Formula & Space group & System & Theory & Remark & Density of states within about 0.2 eV of the Fermi level [states/eV per atom] \\
\hline
VN & P-6m2 & on the lattice of TaN & DFT (PBE) & doubtful & 0.197 \\